DFT results

wurtzite-phase AlN (stress-free, lowest unconstrained path found for polarization reversal in 48 formula units) was studied in r²SCAN (remark: not checked against measurements), where its barrier height for polarization switching equals 91.4 meV per formula unit.

Pca2₁ ZrO$_{2}$ with 3.12% Nb on cation sites and 1.56% N on anion sites (stress-free, one quasi-random Zr31NbO63N cell, uniform polarization reversal through the tetragonal structure) was studied in LDA (remark: not checked against measurements), where its barrier height for polarization switching equals 38.3 meV per formula unit, its ΔE between final and initial polarization states, E$_{final}$ − E$_{initial}$, with dopants kept on their original sites equals -0.8 meV per formula unit and its c-axis spontaneous polarization, half the polarization change on switching equals 56.3 μC/cm².

wz-ZnO with a cation-site Mg concentration of 50% ((0001) film at +3% biaxial strain, one quasi-random Zn24Mg24O48 cell, uniform polarization reversal through the layered hexagonal structure) was studied in r²SCAN (remark: not checked against measurements), where its barrier height for polarization switching equals 32.7 meV per formula unit and its ΔE between final and initial polarization states, E$_{final}$ − E$_{initial}$, with dopants kept on their original sites equals 0.0 meV per formula unit.

wz-GaN with a cation-site Nd concentration of 16.7% (stress-free, one quasi-random Ga40Nd8N48 cell, uniform polarization reversal through the layered hexagonal structure) was studied in LDA (remark: not checked against measurements), where its barrier height for polarization switching equals 382.2 meV per formula unit, its ΔE between final and initial polarization states, E$_{final}$ − E$_{initial}$, with dopants kept on their original sites equals 7.0 meV per formula unit and its c-axis spontaneous polarization, half the polarization change on switching equals 122.3 μC/cm².

Within LDA, polar o-Hf$_{0.5}$Zr$_{0.5}$O$_{2}$ with 6.25% of the cations replaced by Ge ((001) film at -2% biaxial strain, one quasi-random Hf15Zr15Ge2O64 cell, lowest unconstrained path found for polarization reversal in 32 formula units) (remark: not checked against measurements) is found to have a barrier height for polarization switching of 16.2 meV per formula unit.

polar orthorhombic Hf$_{0.5}$Zr$_{0.5}$O$_{2}$ containing Sn on 6.25% of cation sites and uncompensated V_O on 1.56% of O sites (stress-free, one quasi-random Hf15Zr15Sn2O63 cell, uniform polarization reversal with the polar and spacer layers swapping roles) was studied in GGA-PBEsol (remark: not checked against measurements; another path to the same state is lower), where its barrier height for polarization switching equals 85.1 meV per formula unit.

Within LDA, polar o-phase HfO$_{2}$ (Pca2_1) doped with Ca on 3.12% of cation sites, with 1.56% of the O sites vacant for charge compensation and a further 1.56% vacant uncompensated (stress-free, one quasi-random Hf31CaO62 cell, uniform polarization reversal through the tetragonal structure) (remark: not checked against measurements) is found to have a barrier height for polarization switching of 67.1 meV per formula unit, a ΔE between final and initial polarization states, E$_{final}$ − E$_{initial}$, with dopants kept on their original sites of 24.8 meV per formula unit and a c-axis spontaneous polarization, half the polarization change on switching of 52.3 μC/cm².

wurtzite GaN with Mg on 33.3% of the cation sites and Ta on 16.7% of the cation sites (stress-free, one quasi-random Ga24Mg16Ta8N48 cell, lowest unconstrained path found for polarization reversal in 48 formula units) was studied in LDA (remark: not checked against measurements), where its barrier height for polarization switching equals 48.9 meV per formula unit.